{"formula": "surface reaction NH3* + O* → NH2* + OH* on an Si/Ti-terminated C54-TiSi2(131) slab in the a < b < c axis setting", "xc": "r2SCAN+rVV10//rev-vdW-DF2", "remark": "not checked against measurements", "ΔrE for separately adsorbed species [eV]": 0.84}
{"formula": "reaction AlH(Me-amd)* → Al(Me-amd)* + H* on Cu(111)", "case": "Me-amd: N,N'-dimethylacetamidinate", "xc": "RPBE//rev-vdW-DF2", "remark": "this method puts whole depositions too far uphill", "ΔrE for separately adsorbed species [eV]": -0.20}
{"formula": "the reaction Cu(dmap)2* → Cu(CH3N(CH3)CH2C(CH3)O)(dmap)* + H* on Al-terminated θ-CuAl2(001)", "case": "dmap: 1-dimethylamino-2-propoxide", "xc": "RPBE//rev-vdW-DF2", "remark": "this method puts whole depositions too far uphill; a bond is so stretched that an adsorbate may be little more than its pieces", "ΔrE for separately adsorbed species [eV]": 0.36}
{"formula": "reaction (Cp)* → cyclo[CCHCHCHCH]* + H* on Sc/Si-terminated ScSi(010) (axes c < a < b)", "xc": "optB88-vdW//rev-vdW-DF2", "remark": "not checked against measurements", "ΔrE for separately adsorbed species [eV]": 0.38}